DFT results

Mn₃GeS₄ (Pm3̄m) by r²SCAN+rVV10 => largest site-resolved magnetic moment 4.30 μB, magnetization 0.00 T, energetic preference for ferromagnetism over the lowest-lying alternative ordering -113 meV per magnetic atom
MoO₃ (P6₃/m) by r²SCAN+rVV10 => mass density 3.99 g/cc, energy above the lowest-energy combination of other phases 57 meV atom⁻¹, cohesion energy 5.67 eV/atom; vs experiment: MoO3 (orthorhombic, Pnma): density 4.692 g/cm³; MoO3 (rhombic, Pnma): cohesive energy 5.5367 eV per atom (0 K)
RbICl₂ (R3̄m) by r²SCAN+rVV10 => heavier-carrier mean m* 1.37 mₑ, ⟨m*⟩(heavier carrier)/⟨m*⟩(lighter carrier) 1.16
SrPd₂Al₂ (I4/mmm) by r2SCAN => average interband ε2 from 800 to 2500 nm 39.3, average C_abs/V of a small sphere in water (λ = 700–1350 nm) 2.4 μm² per μm³, average C_abs/V of a small sphere in water (λ = 400–700 nm) 36.8 μm² per μm³
AuHgP (F-43m) by r²SCAN+rVV10 => volume per atom 20.2 A^3/atom
NaH (Fm3̄m), carriers: holes by PBEsol, with the gap widened to HSE06's => optical dielectric constant ε∞ with the gap opened to match HSE06 2.9, static permittivity εs (HSE06-corrected band gap) 9.0
ZrTa₂AlC₂ (P6₃/mmc) by r2SCAN => mass density 10.02 g/cc, energy above the lowest-energy combination of other phases 6 meV atom⁻¹, cohesion energy 7.48 eV/atom, DOS at EF 0.24 per eV per atom
NaIrP₂O₇ (P3̄1c) by r2SCAN => heat of formation -1.94 eV/atom